Simulation summary

The band of the O-H stretch of weakly hydrogen-bonded OH bonded to Si (the lower in wavenumber of 2 such; one mode per cell) at the reacting site before the step Hf-O-H* + ZrCl4 → Hf-O-ZrCl3* + HCl (earlier: HfCl4 binds at O-H and loses Cl as HCl, then H2O replaces the grafted group's Cl with OH, releasing HCl (three times)) on low-cristobalite SiO<sub>2</sub>(101) (single-silanol coverage: 4.9 nm⁻²) (cell covering 1.6 square nanometres) was studied in DFT-PBEsol, where its mean length of the stretching bonds equals 0.985 Å.
Within r2SCAN+rVV10, the band of the Si-H stretch of SiH bonded to three Si (the lower in wavenumber of 2 such; one mode per cell) at the reacting site after the step Si-H* + SiMe3(NMe2) → Si-SiMe3* + HNMe2 on Si(111), with one H on each top Si atom (1.2 nm² cell) (remark: the product may have lower forms) is found to have a mean length of the stretching bonds of 1.497 Å and a Cartesian force constant between the bond's two atoms (along the bond) of 15.6 eV/Å².